- hexagonal BiY(30-31) in P-6m2, No. 187: r²SCAN (remark: perhaps lowered by a distortion) specific surface energy 0.79 J/m2
- CaYIr4 in P63mc: Eliashberg theory (on r2SCAN's linear response, with PBEsol's spin-orbit correction) Sommerfeld constant from r2SCAN with any spin-orbit coupling correction included 13.05 mJ/(mol K²), T_c (anisotropic Eliashberg, r2SCAN, any SOC correction included) 0.0 K, λ 0.38, T_c (iso. Eliashberg, r2SCAN, incl. any SOC correction) 0.0 K, electron–phonon coupling constant times mean square phonon energy (r2SCAN, including any spin–orbit correction) 97 meV², Allen–Dynes logarithmic average frequency 14.5 meV
- cubic AuPtSr2 in Fm-3m, No. 225: r2SCAN+rVV10, from the Fermi surface mean plasma frequency 5.30 eV
- orthorhombic TiBaTeO6 in Pmc2_1, No. 26: HSE calculated energy gap 3.15 eV
- orthorhombic PdCuTe2I in Pnma, No. 62: r²SCAN bulk modulus 57 GPa
- orthorhombic B2CN in Amm2, No. 38: r²SCAN root-mean-square band velocity at E_F 5.95 10⁵ m/s, a-axis plasma frequency 7.48 eV, ħω_p,b 1.34 eV, ħω_p,c 3.88 eV
- SiTe in R3m: r²SCAN cell volume per atom 25.3 Å3/atom
- YbGaC3 in P6/mmm: r²SCAN mass density 6.91 g/cm^3, E_coh 5.85 eV/atom, DOS at the Fermi level 0.30 per eV per atom
- Sn(BF4)2 in I-4: HSE06+D3 E_form -2.82 eV/atom
- cubic Ti3MgN4 in Pm-3m, No. 221: r²SCAN mass density 4.87 g/cm^3, energy above the convex hull of competing phases 8 meV/atom, DOS at the Fermi level 0.24 per eV per atom
- NaAgIn2Se4 in P2/c, (10-2) surface: r2SCAN+rVV10 specific surface energy 0.52 J/m2
- monoclinic Y2SbO8As in P2/c, No. 13, wavelength: 193, thickness: 1000, diameter: 30, bias: 2, gap: HSE06, bands: semilocal: HSE06, with r2SCAN's spin-orbit correction calculated absorber energy bandgap (E_g) in the photodiode 4.92 eV
- Ca2Ga2TeO8 in C2/m, temperature: 300: HSE highest principal lattice thermal conductivity at 300 K from the Peierls–Boltzmann equation with the HSE06 hybrid functional 6.71 W m⁻¹ K⁻¹, κ_L,avg (300 K, isotopically pure, BTE, HSE06) 6.04 W m⁻¹ K⁻¹, four-phonon scattering rate normalized to the total rate for heat-carrying phonons at 300 K (BTE at the HSE06 level) 4.9 %, phonon mean-free-path at a normalised accumulated thermal conductivity of 0.5 at 300 K (Peierls–Boltzmann equation, HSE06) 32.0 nm, BTE-calculated a-axis lattice thermal conductivity κ_L at T = 300 K at the HSE06 level 6.49 W m⁻¹ K⁻¹, κ_L along b at 300 K (BTE, HSE06) 6.71 W m⁻¹ K⁻¹
- trigonal Cr16O25 in P-3, No. 147: r2SCAN+U mass density 4.65 g/cm^3, energy above the convex hull of competing phases 41 meV/atom
- tetragonal Hg2Si3S8(001) in P-4, No. 81: r2SCAN+rVV10 (remark: may be polar) specific surface energy 1.28 J/m2
- trigonal Sn4SbTe7 in P-3m1, No. 164: r²SCAN root-mean-square band velocity at E_F 4.76 10⁵ m/s, a-axis plasma frequency 2.82 eV, ħω_p,b 2.82 eV, ħω_p,c 2.94 eV
- tetragonal InCsO2 in I-42d, No. 122: r²SCAN ε_∞ (r2SCAN) 3.57
- trigonal CrFeF6 in P312, No. 149: r2SCAN+U mass density 4.07 g/cm^3
- orthorhombic CdMgGeO4 in Pnma, No. 62, carriers: electrons: HSE minimum vertical separation between the two lowest conduction bands near the CBM (HSE06) 1.77 eV, smallest HSE06 direct gap between the first and second conduction bands near the band edge (up to 5 eV) 1.77 eV
- tetragonal AlFeN2(102) in P-4m2, No. 115: r²SCAN (remark: may be polar) specific surface energy 2.30 J/m2
- monoclinic Sc7O2N5 in C2/m, No. 12: GGA-PBEsol magnetic moment 0.00 Bohr magnetons per atom
- tetragonal Ga2LiSbTe2(101) in I-4m2, No. 119: r2SCAN+rVV10 (remark: may be polar) specific surface energy 0.57 J/m2
- hexagonal AlTi3C2 in P6_3/mmc, No. 194: r²SCAN magnetic moment 0.00 Bohr magnetons per atom
- rhombohedral SnBi2AgTlS5 in R3m, No. 160: HSE calculated energy gap 0.87 eV